DFT results

| Crystal | Case | Theory | Remark | Result |
|---|---|---|---|---|
| CuAu-type InGaAs₂ | indium antisite on the arsenic site, ordered phase of the alloy, minimum-energy defect configuration at each q | HSE | the spin is unsure; not checked against measurements | hydrostatic strain-induced shift in formation energy for charge state q = +1 at ΔV/V = -1.5%, with EF at the valence band maximum 95 meV; hydrostatic strain-induced shift in formation energy for charge state q = +1 at ΔV/V = +1.5%, with EF at the valence band maximum -97 meV; change in defect formation energy at +2% biaxial strain in the (001) plane for charge state +1, with the Fermi level at the VBM -167 meV; formation enthalpy change of the defect in charge state +1 with uniaxial loading along the tetragonal-cell [100] direction to -1% strain, preferred orientation, Fermi energy at the valence-band edge -12 meV; formation enthalpy change of the defect in charge state +1 with uniaxial loading along the tetragonal-cell [100] direction to +1% strain, preferred orientation, Fermi energy at the valence-band edge -77 meV |
| Ca-doped wurtzite ZnO with Ca on 41.7% of cation sites | zero stress, single Zn₂₈Ca₂₀O₄₈ SQS, homogeneous polarization switching via the nonpolar h-BN-like phase | GGA-PBEsol | the same calculation in r2SCAN+rVV10 missed its lab check; real films switch at far lower fields | intrinsic switching field from the maximum slope of the energy path, forward 5.3 MV/cm; theoretical intrinsic coercivity from the steepest slope of the polarization-reversal path, backward 7.6 MV/cm |